Calculated properties

With RPBE on rescaled r2SCAN geometries, we obtain for the B_i-O_i defect pair in Mo (molybdenum) (Im-3m, No. 229) (108-site supercell, B–O distance 2.84 Å, 2 shared host neighbors, B coordinated by 6 Mo and O by 4 Mo) (remark: not checked against measurements; the interaction reaches far, so further shells and periodic images may matter) a binding energy (positive if they attract) of 0.361 eV. Calculations on the Ta_Ru-N_i pair in Ru (ruthenium) (P63/mmc, No. 194) (96-atom host supercell) with PBEsol on rescaled r2SCAN geometries (remark: not checked against measurements) yield a binding energy (of the most stable configuration found, positive if they attract) of 0.565 eV. With PBEsol on rescaled r2SCAN geometries, we obtain for the H-N pair (interstitial H and interstitial N) in Nb (Im-3m) (108-site supercell, 3.31 Å apart, sharing 1 host neighbour, H beside 4 Nb, N beside 6 Nb) (remark: not checked against measurements; the interaction reaches far, so further shells and periodic images may matter) a binding energy (positive if they attract) of -0.123 eV. Calculations on a pair of Mn atoms, each substituting for Ir, in Ir (iridium) (Fm-3m, No. 225) (108-atom host supercell) with RPBE on rescaled r2SCAN geometries (remark: the same calculation in r2SCAN missed its lab check on indium's pairs in Cu and Ag) yield a binding energy (of the most stable configuration found, positive if they attract) of -0.013 eV. With r2SCAN, we obtain for the substitutional Co-Mn pair (both on Cu sites) in Cu (copper) (Fm-3m, No. 225) (supercell of 108 sites, pair 2.56 Å apart on sites 2.53 Å apart with 4 host neighbours in common, moments aligned parallel) (remark: this method missed its lab check on indium's pairs in Cu and Ag; a lower filling of the d orbitals may be missing) a binding energy (positive if they attract) of 0.046 eV. Calculations on one Cr atom on free-standing pristine monolayer 1H-WSe2, at 4% biaxial tension with rev-vdW-DF2 on r2SCAN+rVV10 geometries (remark: the same calculation in r2SCAN+rVV10 missed its lab check) yield a binding energy (at its deepest site, against the free atom, positive if bound) of 1.76 eV. Calculations on single Zr atom on unsupported 1H-phase MoTe2 monolayer with one substitutional O at an upper-face Te site with rev-vdW-DF2 on r2SCAN+rVV10 geometries (remark: the same calculation in r2SCAN+rVV10 missed its lab check; at its deepest site the atom has taken the place of one Mo, which it pushed off) yield a binding energy (at its deepest site, against the free atom, positive if bound) of 6.45 eV and an energy relative to an adatom on the pristine sheet (at its deepest site) of -4.06 eV. Calculations on one Sr atom on free-standing monolayer 1H-NbS2 with two S vacancies, one in each face and as close as they can be with RPBE on rev-vdW-DF2 geometries (remark: the same calculation in r2SCAN+rVV10 missed its lab check; a lower state that displaces an atom of the sheet isn't counted; a site away from the opening is lower) yield a binding energy (at its deepest site, against the free atom, positive if bound) of 4.08 eV and an energy relative to an adatom on the pristine sheet (at its deepest site) of 0.40 eV. With HSE06+rVV10 on r2SCAN+rVV10 geometries, we obtain for one Pt atom on free-standing pristine monolayer 1H-MoS2, at 6% biaxial tension (remark: the same calculation in r2SCAN+rVV10 missed its lab check) a binding energy (at its deepest site, against the free atom, positive if bound) of 3.29 eV and an energy relative to the free atom (at the transition state for passing through) of -2.51 eV. With r2SCAN, we obtain for the Ru_Ni–O_Ni pair (with O off-center) in NiAl (nickel monoaluminide) (Pm-3m, No. 221) (CsCl-type structure, 108-site supercell, pair separation 4.34 Å, ideal site separation 4.96 Å, 1 shared host neighbour(s), O coordinated by 4 Al and 1 Ni) (remark: not checked against measurements; may include binding to the vacancy beside O) a binding energy (positive if they attract) of 0.050 eV. Calculations on the Ge-O pair (Ge on Si's site and O off-centre on a vacant Ni site) in NiSi (Pnma) (MnP type structure, 96-site supercell) with PBEsol on rescaled r2SCAN geometries (remark: not checked against measurements; may include binding to the vacancy beside O) yield a binding energy (of the most stable configuration found, positive if they attract) of 0.270 eV. With PBEsol on rescaled r2SCAN geometries, we obtain for a pair of Mn atoms, each substituting for Al, in Al (aluminum) (Fm-3m, No. 225) (108-atom host supercell) (remark: the same calculation in r2SCAN missed its lab check on indium's pairs in Cu and Ag; may not be converged with the k-mesh) a binding energy (of the most stable configuration found, positive if they attract) of 0.073 eV. Calculations on the substitutional In-Mn pair (both on Ag sites) in Ag (silver) (Fm-3m, No. 225) (separated by 5.05 Å, their lattice sites by 5.03 Å, 2 host atoms adjacent to both, 108-site supercell) with r2SCAN (remark: this method missed its lab check on indium's pairs in Cu and Ag) yield a binding energy (positive if they attract) of 0.006 eV. Calculations on the Cl-O pair (Cl on Rh's site and interstitial O) in Rh (Fm-3m) (108-site supercell) with r2SCAN (remark: not checked against measurements; the interaction reaches far, so further shells and periodic images may matter) yield a binding energy (of the most stable configuration found, positive if they attract) of 0.983 eV. With HSE06+rVV10 on r2SCAN+rVV10 geometries, we obtain for one Cd atom on free-standing monolayer InSe with one Se vacancy in the upper face (remark: the same calculation in r2SCAN+rVV10 missed its lab check; a lower state that displaces an atom of the sheet isn't counted) a binding energy (at its deepest site, against the free atom, positive if bound) of 0.35 eV and an energy relative to an adatom on the pristine sheet (at its deepest site) of -0.14 eV. With r2SCAN, we obtain for the Mn_Co-H_i pair in Co (cobalt) (Fm-3m, No. 225) (cell with 108 lattice sites, defect–defect distance 3.95 Å, 1 bridging host atom, H 6-fold coordinated to Co) (remark: not checked against measurements; r2SCAN overstates cobalt's moment) a binding energy (positive if they attract) of 0.010 eV. Calculations on the C_i-N_i defect pair in RuAl (ruthenium aluminide) (Pm-3m, No. 221) (CsCl-type, supercell with 108 lattice sites) with r2SCAN (remark: not checked against measurements) yield a binding energy (of the most stable configuration found, positive if they attract) of 0.000 eV. With HSE06+rVV10 on r2SCAN+rVV10 geometries, we obtain for single Sn adatom on a free-standing pristine 1T-PtSe2 monolayer (remark: the same calculation in r2SCAN+rVV10 missed its lab check; may not be converged; at its deepest site the atom has taken the place of one Pt, which it pushed off) a binding energy (at its deepest site, against the free atom, positive if bound) of 2.40 eV. Calculations on one Mo atom on free-standing monolayer 1H-MoTe2 with one Te vacancy in the upper face with RPBE on r2SCAN+rVV10 geometries (remark: the same calculation in r2SCAN+rVV10 missed its lab check) yield a binding energy (at its deepest site, against the free atom, positive if bound) of 4.04 eV, an energy relative to the free atom (at the transition state for passing through) of -1.61 eV, an energy relative to an adatom on the pristine sheet (at its deepest site) of -3.46 eV and an energy relative to an adatom on the pristine sheet (at the transition state for passing through) of -1.03 eV. Calculations on Cd (single atom) / free-standing pristine 1L GaS with rev-vdW-DF2 on r2SCAN+rVV10 geometries (remark: the same calculation in r2SCAN+rVV10 missed its lab check) yield a binding energy (at its deepest site, against the free atom, positive if bound) of 0.12 eV and an energy relative to the free atom (at the transition state for passing through) of 3.04 eV. With rev-vdW-DF2 on r2SCAN+rVV10 geometries, we obtain for Re adatom on free-standing 1H-MoSe2 monolayer with a MoSe_3 vacancy cut from the upper face, one Mo removed with three of its Se neighbours (remark: the same calculation in r2SCAN+rVV10 missed its lab check) a binding energy (at its deepest site, against the free atom, positive if bound) of 7.79 eV and an energy relative to an adatom on the pristine sheet (at its deepest site) of -6.38 eV. With rev-vdW-DF2 on r2SCAN+rVV10 geometries, we obtain for one O atom on free-standing monolayer 1H-WSe2 with two Se vacancies, one in each face and as close as they can be (remark: barely checked against measurements) a binding energy (at its deepest site, against the free atom, positive if bound) of 7.25 eV, an energy relative to ½ O2 (at its deepest site) of -4.19 eV and an energy relative to an adatom on the pristine sheet (at its deepest site) of -4.53 eV. Calculations on one Sc atom on free-standing monolayer 1T-TiS2 with one S vacancy in the upper face with HSE06+rVV10 on r2SCAN+rVV10 geometries (remark: the same calculation in r2SCAN+rVV10 missed its lab check; a lower state that displaces an atom of the sheet isn't counted) yield a binding energy (at its deepest site, against the free atom, positive if bound) of 5.42 eV and an energy relative to an adatom on the pristine sheet (at its deepest site) of 0.05 eV. With r2SCAN+rVV10, we obtain for single Y atom on freestanding 1H-MoSe2 monolayer with two adjacent Se column vacancies (four Se atoms missing) (remark: this method missed its lab check) a binding energy (at its deepest site, against the free atom, positive if bound) of 6.30 eV, an energy relative to bulk Y (at its deepest site) of -1.96 eV and an energy relative to an adatom on the pristine sheet (at its deepest site) of -4.14 eV.